First-principles data

At the r2SCAN+rVV10 level, methylsilane adsorbed on methylated amorphous SiO2 (a model of SiOCH), with 2.8 Si-CH3 and 1.4 OH per nm² (1.45 nm² cell) (remark: one patch of a glass that a learned potential made; the slab may have a lower form) shows a change in the surface-normal dipole moment per cell on adsorption, positive if its positive end is on the vacuum side of -0.09 e Å, a shift in the adsorption energy due to zero-point vibrations of 0.03 eV and an adsorption entropy from harmonic vibrational frequencies at 250 °C and 1 bar of -128 J/(mol K). According to r2SCAN+rVV10, Mo(C6H6)2 adsorbed on pristine W(110) (1.13 nm² periodic slab model) (remark: crowded by its periodic images; the adsorbed molecule has a nearly broken bond) has a change in the surface-normal dipole moment per cell on adsorption, positive if its positive end is on the vacuum side of 0.89 e Å, a Δφ on adsorption of -1.43 eV, a shift in the adsorption energy due to zero-point vibrations of -0.23 eV and an adsorption entropy from harmonic vibrational frequencies at 250 °C and 1 bar of -216 J/(mol K).